Simulation summary

We ran r2SCAN on MgCu4Sn-type LaMgNi4 and found that its intensity reflection coefficient at 450 nm is 47 %, its intensity reflection coefficient at 550 nm is 54 %, its intensity reflection coefficient at 633 nm is 64 % and its intensity reflection coefficient at 650 nm is 64 %.

We ran r²SCAN+rVV10 on monoclinic As1 Ba6 Sb2 Te1 (space group P2_1/c) and found that its As quadrupolar coupling constant CQ (absolute value) is 32.2 MHz, its highest pure quadrupole resonance frequency of arsenic is 17.1 MHz, its principal EFG component Vzz at the Te site is 6.41 ×10²¹ V/m² and its electric field gradient asymmetry η at the tellurium nucleus is 0.95.